Simulation summary

| Crystal | Symmetry | Case | Theory | Remark | Result |
|---|---|---|---|---|---|
| α-cristobalite SiO₂(101) slab with single (Q3) silanols at a coverage of 4.9 nm⁻² | - | C atom (in C4H12NO3Si; bonded to 3 H and N; one of 2 alike) of the adsorbed product of the step O-SiMe2(NMe2)* + O3 → O-SiMe(NMe2)(OOOMe)* (earlier: SiMe2(NMe2)2 binds at O-H and loses NMe2 as HNMe2), adsorbed at a surface density of 0.61 × 10¹⁴ per cm² | PBEsol ΔSCF on r2SCAN+rVV10 geometries | not checked against measurements; the product may have lower forms | core-level C 1s binding-energy shift (relative to C bonded to 3 H and N in gaseous SiMe2(NMe2)2) 0.01 eV |
| La-doped wurtzite ZnO with La on 12.5% of cation sites and charge-compensating vacancies on 6.25% of cation sites | - | σ = 0, Zn₃₉La₆O₄₈ SQS (one configuration), homogeneous P reversal, wurtzite → h-BN-like → inverted wurtzite | LDA | the same calculation in r2SCAN+rVV10 missed its lab check; real films switch at far lower fields | intrinsic coercive field from the path's steepest slope (forward) 19.1 MV/cm; intrinsic coercive field from the path's steepest slope (backward) 15.5 MV/cm |
| aqueous-phase hydrolysis of the Ge-O linkage by H₃O⁺ in the Ge(OH)-OGeOH cluster representing GeO | - | with 3 extra explicit water molecules and 1 M etchant, via an associative route | r2SCAN-D4/SMD//B3LYP-D4 | this method missed its lab check | Gibbs energy of the product complex relative to the separated reactants (25 °C) -8.8 kJ/mol |
| hydroxylated monoclinic ZrO₂(001) with a bridging OH coverage of 7.5 per nm², in which 0.9 OH per nm² have been replaced by Cl | - | reaction OH(surface) + HCl(g) → Cl(surface) + H2O(g), 1.07 nm² surface cell | RPBE//r2SCAN+rVV10 | not checked against measurements | mean reaction energy (from zero up to this coverage) 0.04 eV |
| (0001)-oriented β-Si₃N₄ with 6.0 NH₂ and 6.0 NH surface species per nm² | - | band of the antisymmetric Si-N stretch of NH bonded to two Si (one mode per cell) at the reacting site after the step Mo(CO)6 → Mo(CO)5* + CO, cell area 1.5 nm² | r2SCAN+rVV10 | the product may have lower forms; less sure, as it couples to atoms that were held | share of the named motion in the band 69 % |
| RuAl | Pm-3m | atomic hydrogen adsorbed on the (110) surface, unreconstructed vicinal (5 4 -1) surface, steps along [1-11], 10.9 Å terraces, one H per 10.3 Å of step, H at the step bonded to 1 step-foot Ru and 1 terrace Ru | PBEsol | - | height above the unrelaxed step edge (the lower of its 2 distinct values) -1.03 Å; height above the unrelaxed step edge (the higher of its 2 distinct values) -1.00 Å; offset from the unrelaxed step edge towards the lower terrace (the lower of its 2 distinct values) 2.32 Å; offset from the unrelaxed step edge towards the lower terrace (the higher of its 2 distinct values) 2.63 Å; shortest H-Ru distance 1.77 Å |
| the gas-phase abstraction Rh(Me-amd)(CO)2 + Cl → Rh(CH3NC(CH2)NCH3)(CO)2 + HCl | - | Me-amd: N,N'-dimethylacetamidinate | transition-state theory with Eckart tunneling on ωB97M-V//ωB97X-D3(BJ) | not checked against measurements; overstated, as the saddle lies below the reactants; the pair may be trapped as a complex | log10 of the rate constant in cm³ molecule⁻¹ s⁻¹ (100 °C, high-pressure limit) -10.3; log10 of the rate constant in cm³ molecule⁻¹ s⁻¹ (200 °C, high-pressure limit) -10.7; log10 of the rate constant in cm³ molecule⁻¹ s⁻¹ (300 °C, high-pressure limit) -11.0; log10 of the rate constant in cm³ molecule⁻¹ s⁻¹ (400 °C, high-pressure limit) -11.1 |
| Ga-Zn-O in the amorphous phase (Ga:Zn at. ratio 1:2) | - | Zn atom (bonded to 4 O; 3.15 Å from the defect) at interstitial H (charge -1; as H on metal; nearest metals Zn at 1.6 Å, Zn at 1.7 Å, Zn at 2.9 Å, Zn at 3.1 Å and Ga at 3.2 Å) | HSE06 on r2SCAN geometries | such values missed their lab check; a learned potential made the glass; usually not the lowest form at this charge; the sign means little, as η is near 1 | quadrupole coupling C_Q of ⁶⁷Zn -16.2 MHz |
| In-Zn-O in the amorphous phase (In:Zn at. ratio 1:2) | - | O atom (neighbours Zn at 1.94 Å (which has 5 O), Zn at 1.97 Å (4 O), Zn at 1.97 Å (5 O), Zn at 2.02 Å (4 O); 2.39 Å from the defect) at interstitial H (charge -1; as H on metal; nearest metals Zn at 1.7 Å, Zn at 1.7 Å, Zn at 2.6 Å, Zn at 2.7 Å and Zn at 2.9 Å) | r2SCAN | such values missed their lab check; a learned potential made the glass; usually not the lowest form at this charge; includes a lasting rearrangement of the glass | quadrupole coupling C_Q of ¹⁷O 2.16 MHz; field-gradient asymmetry η 0.46 |
| short-circuited Pt/o-Hf₀.₅Zr₀.₅O₂/Pt heterostructure (polar Pca2_1 phase, all layers (111)-oriented) | - | 6 cation planes thick, ordered alloy, fcc Pt strained to fit the film, abrupt single-domain model, polarization counted from cubic fluorite, with 1/2 O added for each outermost cation at its top interface, polarized toward the top interface | PBEsol on r2SCAN+rVV10 geometries | the same calculation in HSE06 missed its lab check; an electrode reconstructed; the film became distorted at an interface | electron barrier (interface that the polarization points away from) 2.32 eV; electron barrier (interface that the polarization points toward) 3.16 eV; hole barrier (interface that the polarization points away from) 1.75 eV; hole barrier (interface that the polarization points toward) 0.91 eV |
| an antiparallel bilayer of GaSe-type AlSe on GaSe in AbbA BaaB stacking | - | sites lettered from the bottom, anions in capitals, strained to a common lattice | r2SCAN+rVV10 | not checked against measurements | valence band maximum relative to the vacuum above (at 0.18 of the way from Γ to K) -5.770 eV; share of the valence band maximum on layer 1 from the bottom 59 %; share of the valence band maximum on layer 2 from the bottom 41 %; conduction band minimum relative to the vacuum above (at M) -3.835 eV; share of the conduction band minimum on layer 1 from the bottom 12 %; share of the conduction band minimum on layer 2 from the bottom 88 % |
| reaction TiBr₂* + H* → TiBr* + HBr* on Si/Ti-terminated C54-TiSi₂(131) (axes a < b < c) | - | - | RPBE//rev-vdW-DF2 | this method puts whole depositions too far uphill | reaction energy (each species adsorbed separately) 2.28 eV |
| gas-phase oxidative addition IrCp + CH4 → IrH(CH3)Cp | - | - | ωB97X-D3(BJ) | - | transition-state entropy at 298 K and 1 bar (relative to the separated reactants, singlet path, step 2 of 2) -149.9 J/(mol K); zero-point contribution to the transition-state enthalpy (relative to the separated reactants, singlet path, step 2 of 2) -0.7 kJ/mol |
| Ni₃Si | Pm-3m | Co replacing Ni (Co_Ni) | r2SCAN | not checked against measurements | solution energy (against bulk Co and bulk Ni) 0.39 eV |
| AlN | - | Zr replacing Al neighboring Zr replacing Al (Zr_Al–Zr_Al), charge -1, spin 1/2, about Cs symmetry, nucleus: Zr with 5 N at 2.10 to 2.79 Å, part of the defect, 2.79 Å from the atom with the most spin | PBEsol on HSE06 geometries | hardly checked against measurements for such a metal; the orbital term is left out, and may be large; the isotropic part lacks core polarization | axial ⁹¹Zr hyperfine coupling b (A∥ = a + 2b) -14.0 MHz |
| initially bare Rh(100), after adsorbing 3.5 F per nm² | - | reaction 1/2 F2(g) → F(surface), 1.15 nm² cell | r2SCAN+rVV10 | this method missed its lab check; its electronic state is in doubt | mean reaction energy (from zero up to this coverage) -3.14 eV; mean reaction energy (from 0.9 per nm² up to this coverage) -3.15 eV |
| gas-phase oxidative addition Rh(MeCp) + CH3OH → RhH(CH3O)(MeCp) | - | - | transition-state theory with Eckart tunneling on ωB97M-V//ωB97X-D3(BJ) | this method missed its lab check on rates; needs a change of spin, so may be far slower; another path, which needs no crossing of spins, may set the rate; may be far slower at low pressure | log10 of the reaction probability per collision (100 °C, singlet path, high-pressure limit) -8.0; log10 of the reaction probability per collision (200 °C, singlet path, high-pressure limit) -7.7; log10 of the reaction probability per collision (300 °C, singlet path, high-pressure limit) -7.5; log10 of the reaction probability per collision (400 °C, singlet path, high-pressure limit) -7.3 |
| adatom-reconstructed clean Si(111)-2×2 | - | reaction PH2C(CH3)3(g) → PHC(CH3)3* + H* (dissociative adsorption; PHC(CH3)3 goes to the Si rest atom and H to the Si adatom) at an adatom and the nearest rest atom (bare Si and bare Si), 1.54 nm² surface cell | HSE06-D3(BJ)//r2SCAN+rVV10 | r2SCAN+rVV10 missed its lab check on barriers; the path was followed in a higher electronic state; the surface has already gained unpaired spins | activation barrier (from the adsorbed state) 0.41 eV |
| gas-phase oxidative addition CuCp + HCl → CuHCpCl | - | - | ωB97M-V on a saddle from the learned potential OrbMol-v2 | not checked against measurements; DFT didn't confirm this saddle | transition-state electronic energy relative to the separated reactants (singlet path) -13.2 kJ/mol |
| TiSi | Pnma | Ni diffusion by exchange with a vacancy, Si-site substitution plus Si vacancy, b < c < a cell convention | RPBE on r2SCAN geometries | the same calculation in r2SCAN missed its lab check; an upper bound | activation energy of diffusion at a fixed vacancy concentration 2.56 eV |
| H at an interstitial site in amorphous In-Sc oxide (In:Sc = 5:1 at. ratio) | - | mean of the values at the individual sites | HISS | a learned potential made the glass; not checked against measurements; in r2SCAN it would probably ionise first at some sites | lowest single-hop barrier (charge -1, H moves among the metals) 0.81 eV |
| amorphous In-Ga-Zn oxide (In:Ga:Zn = 2:3:1) | - | Ga atom (bonded to 4 O at 1.81 to 1.89 Å) (the 3rd highest in coupling of 3 such), defect-free, quenched sample 4 | r2SCAN | such values missed their lab check; a learned potential made the glass | quadrupole coupling C_Q of ⁷¹Ga -21.1 MHz; field-gradient asymmetry η 0.64 |
| ZnSe (F-43m) with As replacing 3.12% of the Se atoms (6.9×10²⁰ cm⁻³) | - | without spin-orbit coupling, periodic arrangement of neutral dopant atoms, undoped bulk r2SCAN cell dimensions | TASK on r2SCAN geometries | the same calculation in HSE06 missed its lab check | rise of the absorption edge 0.074 eV |
| clean Si₀.₇₅Ge₀.₂₅(001)-(2×1), coherently strained to the Si lattice constant (−1.0%) | - | reaction N (adatom) + Si (top layer) → N (top layer) + Si (adatom) (an adatom's exchange into the top layer), 2.36 nm² surface cell | r2SCAN+rVV10 | not checked against measurements; may be too high, as neighbouring dimers tilt alike at a saddle; one random arrangement of the alloy | activation barrier 0.91 eV; reverse barrier (from an intermediate) 0.23 eV |